DFT results

zinc-blende GaAs (F-43m), B on Ga's site next to interstitial H, charge -1, C3v symmetry; HSE06 at r²SCAN's lattice; d(B–H) at the defect (64-atom host supercell, 1 k-point) 1.208 Å